First-principles data

Task: estimate the r²SCAN+U result for F3ORbV [Pbam, #55].
Answer: V_zz(Rb) 2.35 ×10²¹ V/m², quadrupole asymmetry parameter for rubidium 0.52, absolute value of eQV_zz/h at the rubidium nucleus 7.60 MHz, Rb NQR frequency ν_NQR (highest line) 3.97 MHz, V_zz(V) -4.07 ×10²¹ V/m² and quadrupole asymmetry parameter for vanadium 0.26

Task: estimate the r²SCAN result for Ga2In3Mg [C2/m, #12].
Answer: average Bader volume per Mg atom 7.4 Å3, average Bader volume per In atom 27.8 Å3 and average Bader volume per Ga atom 23.3 Å3

Task: estimate the r²SCAN result for Ti2CBi [R-3m].
Answer: net magnetization 0.059 T and P(E_F) 14 %

Q: What does r²SCAN give for Co4TiZn [F-43m, #216]?
A: The Ti-3d N(E_F) per eV per Ti atom is 0.77, the Co-3d N(E_F) per eV per Co atom is 1.22 and the Zn-3d N(E_F) per eV per Zn atom is 0.014.

Task: estimate the r²SCAN result for Sr3Sm2PuN6 [C2/m].
Answer: electron DOS mass m_de 4.2 m0, effective density of states in the conduction band at 300 K 2.1e+20 per cm³, energy separation to the next conduction band of the same spin 0.01 eV, energy separation to the opposite-spin conduction band minimum 0.39 eV, effective hole mass 1.4 m0 and effective hole mass for density of states calculations 1.3 m0

Task: estimate the r²SCAN+rVV10 result for AgAuBr4 [C2/c, #15].
Answer: effective hole mass for density of states calculations 1.4 m0, effective density of states at the valence band edge at 300 K 4.3e+19 per cm³ and energy separation between the two highest valence bands 0.10 eV

Q: What does r²SCAN+U give for Br6CaNaU [P-31c, #163]?
A: The unsigned on-site spin magnetic moment (U, w/ SOC) is 2.68 μ_B and the total spin moment M_spin with spin–orbit coupling (SOC) is 2.90 μB per formula unit.

Task: estimate the HSE result for Na4MnN3 [C2/c].
Answer: theoretical min. direct gap 3.00 eV and theoretical SOC-corrected band gap 2.99 eV

Q: What does r²SCAN give for CuFeZn3 [P21/m, #11]?
A: The V_zz(Fe) is 4.23 ×10²¹ V/m², the quadrupole asymmetry parameter for iron is 0.66, the V_zz(Cu) is -1.62 ×10²¹ V/m², the quadrupole asymmetry parameter for copper is 0.45, the absolute value of eQV_zz/h at the copper nucleus is 8.60 MHz and the Cu NQR frequency ν_NQR (highest line) is 4.44 MHz.

Q: What does r²SCAN+rVV10 give for the 193Ir Mössbauer spectrum of Ba4Ir [Cmmm]?
A: The Ir Mössbauer isomer shift with respect to iridium metal is 3.21 mm/s.

Task: estimate the r²SCAN result for FeNiCu2 [R3m].
Answer: average Bader volume per Fe atom 11.1 Å3, average Bader volume per Ni atom 11.4 Å3 and average Bader volume per Cu atom 11.4 Å3

Task: estimate the r²SCAN+U result for KFe2Al3Si2O10(OH)2 [P1].
Answer: mean atomic volume 11.4 Å³ per atom

Task: estimate the r²SCAN result for In3Rh7 [C2/m, #12].
Answer: nearest-neighbour bond length d(Rh–In) 2.66 angstrom and nearest-neighbour Rh–Rh distance 2.71 angstrom

Q: What does r²SCAN+U give for Co2FeO24P6V3 [P1, #1]?
A: The average electron effective mass is 24.00 m0.

Task: estimate the r²SCAN result for CuGe3Ir4Y2 [P-4m2, #115].
Answer: Y-4d N(E_F) per eV per Y atom 0.60, Ir-5d N(E_F) per eV per Ir atom 0.46, Cu-3d N(E_F) per eV per Cu atom 0.19, Ge-4s N(E_F) per eV per Ge atom 0.066 and Ge-4p N(E_F) per eV per Ge atom 0.38

Q: What does r²SCAN give for GaMnZn6 [Amm2, #38]?
A: The magnetic moment per atom is 0.00 μB/atom.

Task: estimate the r²SCAN result for CeMgPd [P-62m, #189].
Answer: E_form -0.60 eV/atom

Q: What does r²SCAN+rVV10 give for C5H4MnN2O5 [P21, #4]?
A: The average partial charge on manganese by Bader partitioning is 1.61 e, the average partial charge on carbon by Bader partitioning is 1.10 e, the average partial charge on oxygen by Bader partitioning is -1.28 e, the average partial charge on nitrogen by Bader partitioning is -1.33 e and the average partial charge on hydrogen by Bader partitioning is 0.50 e.

Q: What does HSE give for LiGa2NbO6 [C2/c]?
A: The theoretical min. direct gap is 4.93 eV and the theoretical SOC-corrected band gap is 4.93 eV.

Q: What does r²SCAN with spin–orbit coupling give for Li3OsH7 [Cm]?
A: The r2SCAN+SOC band gap is 3.43 eV.

Task: estimate the r²SCAN result for C3Ta2Y2 [C2/m, #12].
Answer: mean atomic volume 15.7 Å³ per atom

Q: What does r²SCAN give for Ga2Pd5Sr [Immm, #71]?
A: The shear modulus is 42.5 GPa, the Young's modulus of elasticity is 113 GPa, the Poisson's ratio is 0.33, the density is 8.82 g cm⁻³, the bulk modulus −V(∂P/∂V) is 110 GPa and the universal anisotropy is 0.35.

Q: What does HSE give for InN2Y3 [P63/mmc, #194]?
A: The theoretical SOC-corrected band gap is 0.00 eV.

Task: estimate the r²SCAN result for Am4Ce6O19 [Cm, #8].
Answer: E_form -3.51 eV/atom

Q: What does r²SCAN give for O6Pd3Sc [Cmmm, #65]?
A: The magnetic moment per atom is 0.00 μB/atom.

Task: estimate the r²SCAN shifted to the HSE06 gap result for Ca2O6OsY [P21/c, #14].
Answer: static refractive index n(0) 2.12, optical permittivity ε_opt 4.52, RI at 589 nm 2.23, Δn(λ → ∞) 0.032, birefringence (λ = 589 nm) 0.067 and direct absorption edge (α = 1 μm⁻¹) 2.84 eV

Q: What does r²SCAN give for Hf2MnZn [P4/mmm, #123]?
A: The CIELAB lightness is 76, the a* (CIELAB colour) is 3, the CIELAB b* (+ yellow, − blue) is 3 and the C* is 4.

Q: What does r²SCAN+U give for CoCuGaO4 [Imma, #74]?
A: The absolute value of eQV_zz/h at the cobalt nucleus is 33.6 MHz, the Co NQR frequency ν_NQR (highest line) is 7.20 MHz, the V_zz(Ga) is -1.87 ×10²¹ V/m², the quadrupole asymmetry parameter for gallium is 0.09, the absolute value of eQV_zz/h at the gallium nucleus is 7.73 MHz and the Ga NQR frequency ν_NQR (highest line) is 3.87 MHz.

Task: estimate the r²SCAN+rVV10 result for AlBiIn2Se6 [C2/c, #15].
Answer: Al 3p PDOS per atom integrated over occupied states 1.7, Se 4p PDOS per atom integrated over occupied states 4.5 and occupied Se 4p band center relative to the valence band maximum -2.18 eV

Task: estimate the r²SCAN result for CuNbP2 [Pnma, #62].
Answer: absolute value of eQV_zz/h at the copper nucleus 3.65 MHz and Cu NQR frequency ν_NQR (highest line) 2.02 MHz

Q: What does r²SCAN+rVV10 give for Hg2I6PaTl2 [C2/m, #12]?
A: The average electron effective mass is 23.00 m0.

Q: What does r²SCAN+rVV10 give for Bi6SiTe10 [R-3m, #166]?
A: The shear modulus is 20.0 GPa, the Young's modulus of elasticity is 49.4 GPa, the Poisson's ratio is 0.23, the density is 7.42 g cm⁻³, the bulk modulus −V(∂P/∂V) is 29.1 GPa and the universal anisotropy is 1.5.